DFT results

[transition-state theory on CCSD(T)//PBE0-D3(BJ)] the gas-phase reaction Zr(NMe2)4 + H2O → Zr(NMe2)3(OH) + HNMe2 (remark: not checked against measurements; the reactants first form a complex; the barrier from the reactants' complex may be much higher): base-10 logarithm of the per-molecule reaction rate in s⁻¹ at 200 °C and p(co-reactant) = 100 Pa = 5.0, base-10 logarithm of the per-molecule reaction rate in s⁻¹ at 300 °C and p(co-reactant) = 100 Pa = 4.5, base-10 logarithm of the per-molecule reaction rate in s⁻¹ at 400 °C and p(co-reactant) = 100 Pa = 4.2
[transition-state theory on optB88-vdW//r2SCAN+rVV10] pristine Co(0001), MoCl5 adsorbed on a full inhibitor layer of 3-hexyne (bound by hexyne → C6H9* + ½ H2; 3.4 per nm²), less one molecule per cell,, 1.47 nm² cell, gas at 10 Pa (remark: not checked against measurements; with estimated vibrations): log10 θ_eq of the intact molecule at 400 °C, neglecting reactions = 0.0
[DFT (r2SCAN)] Cu4Y3Si4 in Immm, r2SCAN structure, axes a < b < c: ballistic conductance per unit area across the (001) plane = 0.180 ×10¹⁵ S/m², ballistic conductance per unit area across the (100) plane = 0.298 ×10¹⁵ S/m², ballistic conductance per unit area across the (010) plane = 0.228 ×10¹⁵ S/m², ballistic conductance per unit area across the (110) plane = 0.299 ×10¹⁵ S/m², ballistic conductance per unit area across the (101) plane = 0.292 ×10¹⁵ S/m², ballistic conductance per unit area across the (011) plane = 0.231 ×10¹⁵ S/m²
[ωB97M-V//ωB97X-D3(BJ)] intermediate of the gas-phase ligand exchange Rh(C2H4)2Cp + Al(CH3)3 → Rh(C2H4)2(CH3) + Al(CH3)2Cp, singlet, with both the old and the new bonds (remark: not checked against measurements): ΔH(298 K) relative to separated reactants = 34.5 kJ mol⁻¹
[RPBE//r2SCAN+rVV10] hydroxylated rutile SnO2(110) with terminal OH at 4.7 nm⁻² and bridging OH at 4.7 nm⁻², reaction O-H* + GaEt3 → O-GaEt2* + C2H6 (first ligand exchange), 1.29 nm² cell (remark: not checked against measurements; sensitive to the slab's thickness): adsorption energy before reaction, E(adsorbed) − E(separated) = 0.40 eV
[PBE0-D3(BJ)//ωB97X-D3(BJ)] the reactant complex of the gas-phase reaction Ru(cyclo[CHCHCHCHN])(EtCp) + Si(OH)4 → Ru(OSi(OH)3)(EtCp) + cyclo[CHCHCHCHNH], singlet; second reactant: a molecular model of a silanol, in a model with no Si-H; surface modeled: silica (remark: not checked against measurements): ΔH(298 K) relative to separated reactants = -52.2 kJ mol⁻¹
[ωB97M-V/C-PCM//B3LYP-D4] the aqueous oxidation of the Ge-Te bond of GeH2(OH)-TeGeH3 (a cluster model of GeTe) by H2O2, 3 further explicit waters, etchant at 1 mol/L, multistep oxidation (remark: this method missed its lab check; B3LYP-D4 and ωB97M-V disagree, so the saddle may be misplaced; probably too high, as this functional overestimates saddles with a long O-O bond): Gibbs energy of activation at 25 °C taken as the largest increase from the reactants or any preceding minimum = 125.3 kJ mol⁻¹, log10 of the Eyring rate constant per bond (s⁻¹) at 25 °C and 1 M etchant = -9.2
[r2SCAN+rVV10//rev-vdW-DF2] dissociation of adsorbed SiHF into SiF* and H* on Si-terminated t-MoSi2(112) (tetragonal) (remark: the same calculation in rev-vdW-DF2 missed its lab check; the surface itself rearranges): energy barrier for the surface reaction from the adsorbed initial state = 0.66 eV
[HISS] N on O's site near the interface of amorphous SiO2 on amorphous InGaZnO4 (model 2), 1.5 Å into the amorphous InGaZnO4 from interface 1 (remark: one site in one model; a metastable level in HSE06; the same calculation in HSE06 missed its lab check): defect level (+2/+1) above E_V of a-InGaZnO4 = 1.46 eV
[rev-vdW-DF2] substitutional Al on one Si site 5.3 Å below the Si-terminated ZrSi2(021) surface, axes c < a < b: Al z-coordinate relative to the top atoms of the clean slab (positive towards vacuum) = -5.29 Å, distance of Al from the ideal lattice position = 0.02 Å, r(Al–nearest Si) = 2.62 Å, r(Al–nearest Zr) = 2.86 Å, partial charge on Al from Bader analysis = 0.80 e, maximum relaxation distance of any host atom = 0.08 Å
[HSE06 ΔSCF on r2SCAN+rVV10 geometries] α-cristobalite SiO2(101) surface with 4.9 single silanol groups per nm², O atom (in C6H18N3O3Sn; bonded to 2 O) of the adsorbed product of the step O-Sn(NMe2)3* + O3 → O-Sn(NMe2)2(NMeCH2-OOOH)* (earlier: Sn(NMe2)4 binds at O-H and loses NMe2 as HNMe2), coverage 0.61 per nm² (remark: not checked against measurements; the product may have lower forms; less sure, as electrons probably drifted into a level that the hole pulls down): core-level O 1s binding-energy shift (relative to O bonded to 2 O in gaseous O3) = -6.43 eV
[harmonic transition-state theory on optB88-vdW//rev-vdW-DF2] reaction CO* → C* + O* on Mo/N-terminated β-Mo2N(001) (remark: the same calculation in rev-vdW-DF2 missed its lab check on barriers): decadic logarithm of the forward rate coefficient in s⁻¹ at 200 °C = 1.7, decadic logarithm of the forward rate coefficient in s⁻¹ at 300 °C = 3.6, decadic logarithm of the forward rate coefficient in s⁻¹ at 400 °C = 5.0, 300 °C reverse rate constant per site at unit coverages, log10(k/s⁻¹) = -5.6, log10 of the probability of reaction per surface impingement from the gas at 300 °C = 0.0